Calculated properties

compound	case	functional	remark	total Bader charge of the atoms that came from the gas (at the transition state) [e]	total Bader charge of the atoms that came from the gas (with the products adsorbed) [e]
pristine GaN(10-10)	etch step NF3(g) → 3 F (each on 1 Ga) + N (on 1 N), which frees N2, with the surface's Ga-N formed, and Ga-N and Ga-N parted (NF3 breaking its N-F bond), 0.99 nm² supercell	r2SCAN+rVV10	charges from the smooth valence density	-0.10	-1.96
bare InAs(110)	etch step CHF3(g) → CHF2 (on 1 As) + F (on 1 In) (CHF3 breaking its C-F bond), 1.57 nm² cell	r2SCAN+rVV10	charges from the smooth valence density	-0.28	-0.99